First-principles data

Within PBEsol, Cu2GaBS4 (I-4) is found to have a mean electron effective mass of 0.27 electron masses. Within mBJ, AuO$_6$ScTi$_2$ (I$\bar{4}$2m, tetragonal) (remark: doubtful) is found to have a mean electron effective mass of 1.88 electron masses. Within LDA+U, SeTe$_3$Zn$_4$ (P$\bar{4}$3m, cubic) is found to have a mean electron effective mass of 0.09 electron masses. Within PBEsol, BaY2Ta2O9 (I4/mmm) (at 4 GPa) is found to have a mean electron effective mass of 0.41 electron masses. Within r²SCAN, CaO$_6$SrTi$_2$ (P4mm, tetragonal) is found to have a mean electron effective mass of 0.64 electron masses. Within PBE, Cu$_2$GaO$_4$Sc (P$\bar{3}$m1, trigonal) is found to have a mean electron effective mass of 0.47 electron masses. Within PBE, NbO$_8$TaY$_2$ (C2, monoclinic) (ε$_{biax}$ = -2% in the (001) plane) (remark: doubtful) is found to have a mean electron effective mass of 1.59 electron masses. Pb2ZrTiO6 (P4/mmm) was studied in PBE (remark: doubtful), where its mean electron effective mass equals 0.76 electron masses.